Calculated properties

compound; symmetry; case; method; remark; result
orthorhombic Bi3Eu2; Immm; -; PBEsol+SOC; -; "density of states within about 0.2 eV of the Fermi level 2.065 states/eV per atom; largest spin moment on one atom 6.509 μB; largest orbital moment on one atom, in size 0.369 μB"
tetragonal GaZn2Sc; P4/mmm; -; DFT (PBEsol); -; "density of states within about 0.2 eV of the Fermi level 0.568 states/eV per atom; mean Fermi velocity 5.779 10⁵ m/s; shear modulus (Hill average) 50.68 GPa; Young's modulus (Hill average) 127.8 GPa; elastic constant C11 132.9 GPa; elastic constant C12 79.28 GPa"
orthorhombic Au2Ti3Ta; Amm2; -; vdW-DF-cx; -; density of states within about 0.2 eV of the Fermi level 0.950 states/eV per atom
rhombohedral In2AgLa; R3m; on the lattice of SrAgIn2; DFT (r2SCAN); -; "density of states within about 0.2 eV of the Fermi level 0.680 states/eV per atom; mean Fermi velocity 3.672 10⁵ m/s; Drude plasma energy (mean over directions) 3.398 eV; Drude plasma energy (in the basal plane) 3.707 eV; Drude plasma energy (along c) 2.677 eV; resistivity times mean free path, ρλ (mean over directions) 19.12 10⁻¹⁶ Ω m²"
orthorhombic PdSb2; Pnnm; -; DFT-LDA; -; density of states within about 0.2 eV of the Fermi level 0.426 states/eV per atom
MgScCuZn; F-43m; -; hybrid DFT (HSE06); -; "density of states within about 0.2 eV of the Fermi level 0.453 states/eV per atom; mean Fermi velocity 6.403 10⁵ m/s; shear modulus (Hill average) 44.32 GPa; Young's modulus (Hill average) 110.7 GPa; elastic constant C11 106.9 GPa; elastic constant C12 56.67 GPa"
tetragonal Co2GdGe2; I4/mmm; -; DFT-LDA; not the ground state; "density of states within about 0.2 eV of the Fermi level 0.727 states/eV per atom; spin polarisation near the Fermi level 2.95 %; largest spin moment on one atom 6.892 μB"
trigonal GaSbSSe2; P3m1; -; DFT-LDA; -; "density of states within about 0.2 eV of the Fermi level 0.073 states/eV per atom; elastic constant C11 45.26 GPa; elastic constant C12 89.05 GPa; elastic constant C13 19.65 GPa; elastic constant C33 52.14 GPa; elastic constant C44 6.94 GPa"
tetragonal GaIn2Zr; I4/mmm; -; DFT (r2SCAN); -; "density of states within about 0.2 eV of the Fermi level 0.285 states/eV per atom; mean Fermi velocity 7.678 10⁵ m/s; Drude plasma energy (mean over directions) 4.852 eV; Drude plasma energy (in the basal plane) 4.981 eV; Drude plasma energy (along c) 4.582 eV; resistivity times mean free path, ρλ (mean over directions) 17.86 10⁻¹⁶ Ω m²"
cubic SnNi4Zr; F-43m; on the lattice of ZrNi4Zn; HSE12+SOC; -; density of states within about 0.2 eV of the Fermi level 0.545 states/eV per atom
trigonal PbGe2; P-3m1; on the lattice of SnGe2; hybrid DFT (HSE06); -; density of states within about 0.2 eV of the Fermi level 0.065 states/eV per atom
monoclinic Ga2InBSb4; Pm; -; WC; -; density of states within about 0.2 eV of the Fermi level 0.051 states/eV per atom